{"compound": "La5Y3O12", "space_group": "No. 24", "method": "r²SCAN", "root mean square displacement (RMSD) of O along the crystallographic a axis at 298 K [Å]": 0.084, "b-axis RMS displacement of O at 298 K [Å]": 0.085, "root mean square atomic displacement (O, ∥ c, 298 K) [Å]": 0.085}
{"compound": "Ba3CrZr2O9", "space_group": "C2/m", "method": "r2SCAN+U", "root mean square displacement (RMSD) of Zr along the crystallographic a axis at 298 K [Å]": 0.055, "b-axis RMS displacement of Zr at 298 K [Å]": 0.056, "root mean square atomic displacement (Zr, ∥ c, 298 K) [Å]": 0.055, "root mean square displacement (RMSD) of O along the crystallographic a axis at 298 K [Å]": 0.081, "b-axis RMS displacement of O at 298 K [Å]": 0.083, "root mean square atomic displacement (O, ∥ c, 298 K) [Å]": 0.082}
{"compound": "Hf3ZrO8", "space_group": "I-42m", "method": "r²SCAN", "root mean square atomic displacement (Hf, ∥ c, 298 K) [Å]": 0.069, "rms displacement of Hf perpendicular to c at 298 K [Å]": 0.066, "root mean square atomic displacement (Zr, ∥ c, 298 K) [Å]": 0.067, "rms displacement of Zr perpendicular to c at 298 K [Å]": 0.066, "root mean square atomic displacement (O, ∥ c, 298 K) [Å]": 0.074, "rms displacement of O perpendicular to c at 298 K [Å]": 0.089}
{"compound": "AgCu3F7", "space_group": "P-1", "method": "r²SCAN", "root mean square displacement (RMSD) of Ag along the crystallographic a axis at 298 K [Å]": 0.135, "b-axis RMS displacement of Ag at 298 K [Å]": 0.149, "root mean square atomic displacement (Ag, ∥ c, 298 K) [Å]": 0.164, "root mean square displacement (RMSD) of Cu along the crystallographic a axis at 298 K [Å]": 0.113, "b-axis RMS displacement of Cu at 298 K [Å]": 0.126, "root mean square atomic displacement (Cu, ∥ c, 298 K) [Å]": 0.103}
{"compound": "NiWO4", "space_group": "No. 13", "method": "r2SCAN+U", "root mean square displacement (RMSD) of O along the crystallographic a axis at 298 K [Å]": 0.074, "b-axis RMS displacement of O at 298 K [Å]": 0.074, "root mean square atomic displacement (O, ∥ c, 298 K) [Å]": 0.071}
{"compound": "MnF2", "space_group": "No. 60", "method": "r2SCAN+U", "root mean square displacement (RMSD) of Mn along the crystallographic a axis at 298 K [Å]": 0.095, "b-axis RMS displacement of Mn at 298 K [Å]": 0.097, "root mean square atomic displacement (Mn, ∥ c, 298 K) [Å]": 0.093, "root mean square displacement (RMSD) of F along the crystallographic a axis at 298 K [Å]": 0.123, "b-axis RMS displacement of F at 298 K [Å]": 0.122, "root mean square atomic displacement (F, ∥ c, 298 K) [Å]": 0.116}
{"compound": "SrZnZr2N4", "space_group": "No. 63", "method": "r²SCAN", "root mean square displacement (RMSD) of Sr along the crystallographic a axis at 298 K [Å]": 0.066, "b-axis RMS displacement of Sr at 298 K [Å]": 0.066, "root mean square atomic displacement (Sr, ∥ c, 298 K) [Å]": 0.099, "root mean square displacement (RMSD) of Zn along the crystallographic a axis at 298 K [Å]": 0.066, "b-axis RMS displacement of Zn at 298 K [Å]": 0.068, "root mean square atomic displacement (Zn, ∥ c, 298 K) [Å]": 0.058}
{"compound": "Zn2AlO2N", "space_group": "Cmc21", "method": "r²SCAN", "root mean square displacement (RMSD) of O along the crystallographic a axis at 298 K [Å]": 0.070, "b-axis RMS displacement of O at 298 K [Å]": 0.073, "root mean square atomic displacement (O, ∥ c, 298 K) [Å]": 0.078, "root mean square displacement (RMSD) of N along the crystallographic a axis at 298 K [Å]": 0.076, "b-axis RMS displacement of N at 298 K [Å]": 0.068, "root mean square atomic displacement (N, ∥ c, 298 K) [Å]": 0.068}